## Si-doped polar orthorhombic ZrO2 (Pca2₁) with Si on 6.25% of cation sites, (111) film at -1% biaxial strain, one quasi-random Zr30Si2O64 cell
DFT (LDA) results
remark: not checked against measurements
εr^S (static, mean): 27.9
through-thickness static dielectric constant at fixed strain: 29.1
mean electronic dielectric constant: 5.38
static relative permittivity εr along the long axis a at constant strain: 20.1
εb at fixed strain (static): 28.7
static dielectric constant along the polar c axis at fixed strain: 34.9